Calculated properties

Formula & Case & Method & Remark & ⁷¹Ga quadrupole coupling C_Q (eQV_zz/h) [MHz] \\
\hline
amorphous Ga-Zn-O with Ga:Zn = 5:1 & Ga atom (bonded to 4 O; 2.34 Å from the defect) at interstitial H (charge +1; as a hydroxyl; nearest metals Ga at 2.3 Å, Ga at 2.4 Å, Ga at 2.6 Å, Zn at 2.6 Å and Ga at 3.1 Å) & HSE06 on r2SCAN geometries & such values missed their lab check; a learned potential made the glass & 19.2 \\